DFT results

We ran HSE06+MBD-FI (on r2SCAN+rVV10's structures) on 1T-VSe₂ (scheme: MBD-FI, parts: layers) and found that its exfoliation energy in HSE06+MBD-FI is 19.7 meV/Å².
When CuTe2Cl [Cmce] (scheme: MBD-FI, parts: layers) is calculated with HSE06+MBD-FI, the exfoliation energy in HSE06+MBD-FI is 16.9 meV/Å².
When GaSiSbSe [R3m] (scheme: MBD-FI, parts: layers) is calculated with HSE06+MBD-FI (on r2SCAN+rVV10's structures), the exfoliation energy in HSE06+MBD-FI is 12.4 meV/Å².